First-principles data

- monoclinic SrGe2O5(1 0 0) slab (space group C2/c), O termination above O and SrGe2O, from the bulk band edges: HSE electron affinity χ 3.41 eV
- PbSe3 (space group P21/m), (001) surface, ending in Se over Se and Se, from the bulk band edges: r²SCAN+rVV10 electron affinity χ 4.50 eV